DFT results

According to DFT (r2SCAN), one boron atom introduced into the amorphous Ru50Ta50 structure (in one cell, at the most stable site, with nearby atoms Ru 2.08, Ru 2.14, Ru 2.18, Ta 2.31, Ru 2.50, Ta 2.59, Ta 2.61, Ta 2.67 Å away) (remark: a learned potential made the glass) has a lowest of the three normal-mode frequencies of boron in a rigid host of 302 1/cm, a middle of the three B normal-mode frequencies in a rigid host of 531 1/cm and a frequency of the highest of three localized B vibrations with the host held fixed of 660 1/cm.

According to rev-vdW-DF2, interstitially dissolved boron just under the stepped (211) face of rhodium (most stable subsurface site at depths of 2.15 to 4.3 Å, 1.4 B per nm²) has a lowest of the three B normal-mode frequencies in a rigid host of 623 1/cm, a second lowest of the three B normal-mode frequencies in a rigid host of 630 1/cm and a frequency ν of the stiffest of the three localized B modes with the host held fixed of 634 1/cm.